At the DFT-HSE06 level, the (110) surface of Ta4NbMo5 [P4/mmm] (4.5 Å film) shows a calculated bandgap of 0.00 eV. At the LAK level, cubic Mg4SeO3 [Pm-3m] shows an average volume per atom of 12.6 Å^3/atom.